{"compound": "calcium silver indium bromide CaAgIn2Br5", "space_group": "Cmc21, No. 36", "method": "r2SCAN+rVV10", "silver 4d occupation number per atom": 9.9, "VBM-referenced center of mass of the occupied Ag 4d partial DOS [eV]": -2.93, "indium 5s occupation number per atom": 1.9, "VBM-referenced center of mass of the occupied In 5s partial DOS [eV]": -2.74, "indium 5p occupation number per atom": 0.9, "bromine 4p occupation number per atom": 5.5}